## ordered Nb₀.₅Ta₀.₅WMo₂ [R3̄m, No. 166]
GGA-PBEsol results
formation enthalpy: -0.12 eV/atom

## As₂Se₃, 2D sheet
r²SCAN results
remark: doubtful: it includes the strain energy of another functional's geometry
formation enthalpy: -0.08 eV/atom

## ordered Ta₀.₅Nb₀.₅P [Pc, No. 7], ordered Pc structure with 38% unlike-atom pairs
DFT-LDA results
remark: doubtful: it includes the strain energy of another functional's geometry
formation enthalpy: -1.07 eV/atom

## MnCoPtNi [Pmmm, No. 47]
GGA-PBE results
formation enthalpy: -0.13 eV/atom